Computed values

| crystal | symmetry | case | functional | electron affinity χ [eV] |
|---|---|---|---|---|
| YAgHfS4 | Imma | (001) surface, ending in Ag over 2 S, from the bulk band edges | r2SCAN | 4.35 |
| HgCdO2(11-1) surface | C2/m, No. 12 | outermost layer O, subsurface HgCd, from the bulk band edges | HSE06 | 4.22 |
| La(SO4)Cl(010) surface | P21/c, No. 14 | outermost layer O (out of SO2), subsurface Cl, SO (out of SO2), O, O, La, La, O, O and SO2, from the bulk band edges | HSE06 | 2.95 |
| gamma-Y2Si2O7(011) surface | P21/c, No. 14 | outermost layer YO, subsurface O, from the bulk band edges | HSE06 | 0.32 |